Calculated properties

Q: What does MACE-MPA-0 (machine-learned potential) give for a (111) slab of elemental iron (Fe) (space group No. 225) (21.6 Å slab)?
A: The surface energy γ is 2.41 J m⁻².
As measured, Fe (phase not stated) has a mean surface energy of 2.1 J/m² (generally measured just below melting point).

Q: What does DFT-PBEsol give for a (110) slab of zinc blende gallium(III) antimonide (space group No. 216) (8.6 Å slab)?
A: The surface energy γ is 0.56 J m⁻².

Task: estimate the RPBE result for a (001) slab of monoclinic zirconium oxide (space group No. 14) (10.4 Å slab) (remark: doubtful: it includes the strain energy of another functional's geometry).
Answer: surface energy γ 0.91 J m⁻²
Measurements on ZrO2 (monoclinic, P21/c) find a mean surface energy of 3.4 J/m² (surface enthalpy, anhydrous surface, averaged over facets, calorimetry on nanoparticles).

Task: estimate the RPBE result for a (110) slab of 3C-aluminium nitride (12.4 Å slab) (remark: doubtful: it includes the strain energy of another functional's geometry).
Answer: surface energy γ 2.12 J m⁻²

Task: estimate the MEAM (force field) result for a (111) slab of bcc wolfram (3.6 Å slab) (remark: doubtful).
Answer: surface energy γ 3.85 J m⁻²
Experiment gives W (Im-3m) a mean surface energy of 2.9 J/m² (crystal-vapor).

Task: estimate the DFT-PBE result for a (0001) slab of GaRu3 (space group No. 194) (6.5 Å slab) (remark: doubtful: it includes the strain energy of another functional's geometry).
Answer: surface energy γ 1.53 J m⁻²

Q: What does DFT-PBEsol give for a (100) slab of ferroelectric sodium nitrite (8.9 Å slab)?
A: The surface energy γ is 0.19 J m⁻².

Q: What does PW91 give for a (110) slab of Al2RuCo (space group No. 123) (10.3 Å slab) (remark: doubtful: it includes the strain energy of another functional's geometry)?
A: The surface energy γ is 2.26 J m⁻².